Simulation summary

compound  case  method  remark  bond length N-Ti [Å]  bond length N-Ti (to the adsorbate) [Å]
NH-terminated TiN(111) (1 ML of NH on the sites of the next N layer)  surface N atom (bonded to 3 Ti, and to Ti of the adsorbate; 0.1 Å above the adsorbate-free surface's top heavy atom) beside the adsorbed product of the step N-H* + TiF4 → N-TiF3* + HF, at a coverage of 1.08/nm²  r2SCAN+rVV10  an idealized termination; the product may have lower forms  2.07  1.81